DFT results

| compound | case | functional | remark | density of states within about 0.2 eV of the Fermi level [states/eV per atom] |
|---|---|---|---|---|
| Si2Ti | (001)-cut slab, approx. thickness 9 Å, Ta instead of the outermost Ti | DFT-LDA | - | 0.682 |
| NiGe | (001) film, about 9 Å thick, with Al for the outermost Ge | GGA-PBE | doubtful | 0.410 |